Calculated properties

Compound; Case; Method; Remark; NQCC C_Q for ¹⁷O [MHz]
amorphous InGaZnO4 of low density (5.53 g/cm³); O atom (bonded to 2 In and 1 Ga at 1.90 to 2.18 Å), defect-free, quenched sample 6; r2SCAN with semicore states; "such values missed their lab check; a learned potential made the glass"; 5.63